{"formula": "(101) face of α-cristobalite (SiO₂) bearing 4.9 single silanols (≡Si–OH) per square nanometre", "case": "reaction O-Sn(OMe)3* + H2O → O-Sn(OH)(OMe)2* + MeOH (co-reactant's ligand exchange; following O-H* + Sn(OMe)4 → O-Sn(OMe)3* + MeOH; the grafted Sn is bonded to one O and one OH of the surface), slab area 1.63 nm² per cell", "xc": "transition-state theory on r2SCAN+rVV10", "remark": "this method missed its lab check on barriers; the products lie above the transition state", "base-10 logarithm of the forward reaction rate constant (s⁻¹) from the adsorbed complex at 100 °C": 9.3, "base-10 logarithm of the forward reaction rate constant (s⁻¹) from the adsorbed complex at 200 °C": 10.1, "base-10 logarithm of the forward reaction rate constant (s⁻¹) from the adsorbed complex at 300 °C": 10.6, "base-10 logarithm of the forward reaction rate constant (s⁻¹) from the adsorbed complex at 400 °C": 11.0}